Calculated properties

Task: estimate the r2SCAN ΔSCF result for an In atom (with a share of the trapped electrons; neighbours O at 2.21, 2.22, 2.25 and 2.36 Å; nearest metal Zn at 2.72 Å; 1.84 Å from the defect) at an O vacancy with one H 3.8 Å away (charge -1; as H on metal; the missing O was bonded to 3 In and 1 Zn; the metals nearest to the vacant site are Zn at 1.8 Å, In at 1.8 Å, In at 2.2 Å, Zn at 2.9 Å and In at 3.2 Å) in amorphous In-Zn oxide (In:Zn = 2:1) (remark: not checked against measurements; a learned potential made the glass; it may ionize in a larger cell; metals trap two of the electrons, and in HSE06 such forms are almost never as stable as charge +1; without the cell's charged background, about 0.2 eV higher per unit of positive charge).
Answer: In 3d XPS binding energy shift vs. the mean over In atoms in the defect-free film -0.20 eV

Task: estimate the ωB97M-V//ωB97X-D3(BJ) result for the gas-phase dipolar dissociation e⁻ + Co(CO)₂(NO)(py) → Co(CO)₂(NO)⁻ + py⁺ + e⁻ (py: pyridine) (remark: not checked against measurements; spin-contaminated).
Answer: thermochemical onset at 0 K 8.63 eV